Computed values

* two-layer pseudowollastonite (CaSiO₃) (C2/c, No. 15), zirconium-on-calcium substitution (site 2 of 2), on 1 of 6 sublattice sites: r2SCANh calculated largest gap near EF 5.117 eV, calculated HOMO-LUMO energy gap ΔEHL 0.876 eV, total magnetic moment per cell 2 μB, largest single-site spin moment (m_max) 1.355 μB
* Pb4SnSe2Te3 (I4mm), (100) surface, 6.7 Å film: HSEsol calculated VBM–CBM gap 0.50 eV
* MgAu2ZnAl (P3m1), (11-20) surface, 6.7 Å film: PBEsol calculated VBM–CBM gap 0.00 eV
* SrCaTi₂O₆ (I4̄2m, No. 121), (100)-oriented surface, slab thickness = 10.8 Å: LDA calculated direct band gap 2.490 eV
* AlInSi2S6 (P312): LDA hole effective mass (harmonic mean over directions) 1.664 m₀, energy relative to the composition-weighted average of InSiS₃ and AlSiS₃ in their P3̄1m forms 6.122 meV/atom
* BaMg₆Sn₂ (P4/mmm, No. 123), aluminum-on-magnesium substitution (14-fold site), on 1 of 24 sublattice sites: rev-vdW-DF2 average DOS within approximately ±0.4 eV of the Fermi level 0.321 states/eV per atom
* Cu6Zn6In (C2/m), neutral Zn vacancy (site 3 of 3), 26-atom cell: rev-vdW-DF2 average DOS within approximately ±0.4 eV of the Fermi level 0.273 states/eV per atom
* ZrNb₃V₈ (P3m1, No. 156): TASK average DOS within approximately ±0.4 eV of the Fermi level 1.109 states/eV per atom
* ScO₂ (C2/m, No. 12): r2SCAN+D3(BJ) formation enthalpy -3.20 eV/atom
* Tl₄InBr₅ (I4/m, No. 87), (100)-oriented surface, slab thickness = 20.7 Å: HSE06 CBM depth below vacuum 2.77 eV
* beta-KSiH3 (Pnma), neutral H interstitial, 40-atom cell, from the pure elements: TM (remark: doubtful: it includes the strain energy of another functional's geometry) formation energy 0.77 eV
* Pd2AgSn (P4/mmm), neutral Ag vacancy, 32-atom cell: optB88-vdW average DOS within approximately ±0.4 eV of the Fermi level 0.456 states/eV per atom
* MoCo₃ (Pmmn, No. 59), (100)-oriented surface, slab thickness = 8.0 Å: PBEsol calculated VBM–CBM gap 0.00 eV
* MgAg₆Bi (P6̄m2, No. 187), neutral vacancy on the silver sublattice (site 1 of 2), 24-atom simulation cell, with respect to the elemental phases: PBEsol formation energy 0.52 eV
* CuC₂NH₂Br, tellurium-on-bromine substitution in a sheet, x_Te = 16.7%: HISS (remark: doubtful) calculated largest gap near EF 1.204 eV
* Cu₃SbSe₄ (I4̄2m, No. 121), lead-on-copper substitution (site 2 of 2), x_Pb = 16.7%: PBEsol average DOS within approximately ±0.4 eV of the Fermi level 0.528 states/eV per atom